Simulation summary

1. Co(0001) (clean surface), reaction Hf(NMe2)4 → C8H23HfN4* + H* (by C-H scission; Hf(NMe2)4 = tetrakis(dimethylamido)hafnium) at a full inhibitor layer of bis(dimethylamino)dimethylsilane (bound by SiMe2(NMe2)2 → SiC6H17N2* + ½ H2; 0.7 per nm²), cell footprint 1.47 nm², gas pressure set to 10 Pa: transition-state theory on r2SCAN+rVV10 (remark: not checked against measurements; with estimated vibrations) log10 of the attempt frequency for reaction from the adsorbed state in s⁻¹ at 250 °C 13.1, log k (base 10, k in s⁻¹) for the surface reaction from the adsorbed state at 250 °C -1.6
2. a-Si3N4 slab terminated by NH2 (4.3 nm⁻²) and NH (4.3 nm⁻²), reaction N-H* + Ru(tmm)(CO)3 → N-Ru(CO)3(tmm·H)* (Ru(tmm)(CO)3 = tricarbonyl(trimethylenemethane)ruthenium) at a full inhibitor layer of acetylacetone (enol) (bound by Hacac + NH2* → C5H7O2* + NH3; 3.4 per nm²), cell footprint 1.16 nm², gas pressure set to 10 Pa: transition-state theory on r2SCAN+rVV10 (remark: not checked against measurements; from a constrained structure, not a true saddle; its edge-sharing tetrahedra may be unusually reactive; one patch of a glass that a learned potential made; the slab has a lower form; with estimated vibrations) log10 of the attempt frequency for reaction from the adsorbed state in s⁻¹ at 250 °C 13.2, log k (base 10, k in s⁻¹) for the surface reaction from the adsorbed state at 250 °C -24.5
3. bare Ru(0001), reaction [S]* + Ru(EtCp)2 → EtCp* + [S]Ru(EtCp) (Ru(EtCp)2 = bis(ethylcyclopentadienyl)ruthenium) at a full inhibitor layer of benzenethiol (bound by PhSH → C6H5* + S* + ½ H2; 1.9 per nm²), 1.57 nm² cell, gas at 10 Pa: transition-state theory on r2SCAN+rVV10 (remark: not checked against measurements; from a constrained structure, not a true saddle; with estimated vibrations) log10 of the attempt frequency for reaction from the adsorbed state in s⁻¹ at 250 °C 12.8, log k (base 10, k in s⁻¹) for the surface reaction from the adsorbed state at 250 °C -11.4
4. hydroxylated m-ZrO2(-111) slab carrying 4.5 bridging OH per nm², reaction MoCl5 → MoCl4* + Cl* at a full inhibitor layer of (dimethylamino)trimethylsilane (bound by SiMe3(NMe2) + H* → SiC3H9* + C2H7N; 3.0 per nm²), cell footprint 1.33 nm², gas pressure set to 10 Pa: transition-state theory on r2SCAN+rVV10 (remark: not checked against measurements; from a constrained structure, not a true saddle; the top may be a constrained point on the way into the layer; with estimated vibrations) log10 of the attempt frequency for reaction from the adsorbed state in s⁻¹ at 400 °C 12.0, log k (base 10, k in s⁻¹) for the surface reaction from the adsorbed state at 400 °C 4.9